Simulation summary

DFT (PBEsol) run on HfNi2Si2 (No. 139), neutral Hf on the Ni site (Hf(Ni)), calculated in a cell of 25 atoms finished: density of states N(E) averaged over approximately EF ± 0.4 eV = 0.448 states/eV per atom
PBE+D2 run on Ti2NbCN2 (No. 71), P atom occupying a N lattice site (P(N)), x_P = 25% finished: density of states N(E) averaged over approximately EF ± 0.4 eV = 0.328 states/eV per atom
r2SCAN+SOC run on Ta2WMoP4 (Amm2), neutral Ta vacancy (site 2 of 2), 24-atom cell finished: density of states N(E) averaged over approximately EF ± 0.4 eV = 0.345 states/eV per atom
DFT (PBE) run on Ta2Si (I4/mcm), Sc substituting for Ta, 1 in 16 finished: density of states N(E) averaged over approximately EF ± 0.4 eV = 0.595 states/eV per atom
optB88-vdW run on CuAl4 (Immm), neutral Cu vacancy, 35-atom cell finished: density of states N(E) averaged over approximately EF ± 0.4 eV = 0.401 states/eV per atom
DFT (PBEsol) run on GeSi5C5Sn (P3m1), Sb substituting for Si (site 1 of 5), 1 in 15 finished: density of states N(E) averaged over approximately EF ± 0.4 eV = 0.188 states/eV per atom
DFT (PBE) run on Ta2N (P-31m) finished: density of states N(E) averaged over approximately EF ± 0.4 eV = 0.360 states/eV per atom
DFT-LDA run on rock-salt TiN (Fm-3m), S substituting for N, 1 in 16 finished: density of states N(E) averaged over approximately EF ± 0.4 eV = 0.421 states/eV per atom
DFT (PBE) run on Si6CGe5 (No. 8), Sn atom occupying a Si lattice site (Sn(Si)) (site 3 of 6), 1/18 substitution finished: density of states N(E) averaged over approximately EF ± 0.4 eV = 0.093 states/eV per atom
WC run on NbS2, neutral S-site vacancy (V(S)) in a sheet, calculated in a cell of 36 atoms (remark: doubtful) finished: density of states N(E) averaged over approximately EF ± 0.4 eV = 0.549 states/eV per atom
DFT (PBE) run on TiCoNi2Si2 (No. 26) (remark: doubtful: the average over energy may be far from the value at the Fermi level itself, and can even change the other way) finished: density of states N(E) averaged over approximately EF ± 0.4 eV = 0.761 states/eV per atom
WC run on HfZr2N3 (No. 164), Na atom occupying a Hf lattice site (Na(Hf)), x_Na = 25% finished: density of states N(E) averaged over approximately EF ± 0.4 eV = 0.292 states/eV per atom
r2SCAN+rVV10 run on VCrP2Se8 (No. 1), neutral Se-site vacancy (v(Se)) (site 2 of 4), calculated in a cell of 36 atoms finished: density of states N(E) averaged over approximately EF ± 0.4 eV = 0.167 states/eV per atom, spin polarisation of the electronic states near the Fermi level = 91.14 %, total magnetization of the cell = 15 μ_B, largest local magnetic moment (spin contribution) = 2.987 μ_B
DFT (PBEsol) run on W3Ti5Si6Ge2 (No. 25) finished: density of states N(E) averaged over approximately EF ± 0.4 eV = 0.493 states/eV per atom
DFT (PBEsol) run on TaHf5CN5 (P3m1) (remark: doubtful) finished: density of states N(E) averaged over approximately EF ± 0.4 eV = 0.308 states/eV per atom
revTPSS run on Pd2As (No. 157) finished: density of states N(E) averaged over approximately EF ± 0.4 eV = 0.518 states/eV per atom
DFT-LDA run on NbWSe2Te2 (No. 187), Ta atom occupying a W lattice site (Ta(W)), 1/4 substitution (remark: doubtful) finished: density of states N(E) averaged over approximately EF ± 0.4 eV = 0.533 states/eV per atom
DFT-LDA run on HfWIr2O8 (No. 47) finished: density of states N(E) averaged over approximately EF ± 0.4 eV = 0.405 states/eV per atom
DFT-LDA run on Sn4Ge5Si5 (No. 1), neutral interstitial Li atom (Li(i)), calculated in a cell of 28 atoms (remark: doubtful) finished: density of states N(E) averaged over approximately EF ± 0.4 eV = 0.161 states/eV per atom
PBE+D3(BJ) run on SnPtSSe3 (P3m1), Bi substituting for S, 1 in 4 (remark: doubtful) finished: density of states N(E) averaged over approximately EF ± 0.4 eV = 0.250 states/eV per atom
r2SCAN+rVV10 run on NbWS2Se2 (No. 6) finished: density of states N(E) averaged over approximately EF ± 0.4 eV = 0.358 states/eV per atom
DFT (PBEsol) run on TaNbW2C4 (No. 156) finished: density of states N(E) averaged over approximately EF ± 0.4 eV = 0.347 states/eV per atom
DFT-LDA run on HfZrAs4 (No. 31) finished: density of states N(E) averaged over approximately EF ± 0.4 eV = 0.174 states/eV per atom
DFT (PBE) run on Sn2Si5C (No. 111) finished: density of states N(E) averaged over approximately EF ± 0.4 eV = 0.311 states/eV per atom, largest normal-mode wavenumber at the simulation cell's Brillouin-zone center = 535.8 cm^-1
DFT (PBEsol) run on Nb3Sb (No. 131), -1.6% biaxial strain in the (001) plane (remark: doubtful) finished: density of states N(E) averaged over approximately EF ± 0.4 eV = 0.560 states/eV per atom
optB88-vdW run on Nb2S3Se (No. 156), neutral Se-site vacancy (V(Se)), calculated in a cell of 24 atoms (remark: doubtful) finished: density of states N(E) averaged over approximately EF ± 0.4 eV = 0.555 states/eV per atom
GFN1-xTB (tight binding) run on TaSi4C5 (No. 156), N atom occupying a C lattice site (N(C)) (site 3 of 5), 1/20 substitution finished: density of states N(E) averaged over approximately EF ± 0.4 eV = 0.225 states/eV per atom
DFT (PBE) run on TiTaSi4 (F222), neutral Ti-on-Ta antisite, 36-atom cell finished: density of states N(E) averaged over approximately EF ± 0.4 eV = 0.274 states/eV per atom
WC run on ZrV2 (No. 141), Ta atom occupying a Zr lattice site (Ta(Zr)), 25% Ta doping, +2.4% biaxial strain in the (001) plane finished: density of states N(E) averaged over approximately EF ± 0.4 eV = 1.650 states/eV per atom
PBE+D3(BJ) run on VNbSe4 (No. 187) finished: density of states N(E) averaged over approximately EF ± 0.4 eV = 0.601 states/eV per atom, spin polarisation of the electronic states near the Fermi level = -14.12 %, largest local magnetic moment (spin contribution) = 0.847 μ_B
PBE+D3(BJ) run on TaMoSe4 (P-6m2), As substituting for Se (next to 3 Ta), 1 in 16 finished: density of states N(E) averaged over approximately EF ± 0.4 eV = 0.394 states/eV per atom
r2SCAN meta-GGA run on SrCu2As2 (No. 139), Zn atom occupying a Cu lattice site (Zn(Cu)), 1/10 substitution finished: density of states N(E) averaged over approximately EF ± 0.4 eV = 0.371 states/eV per atom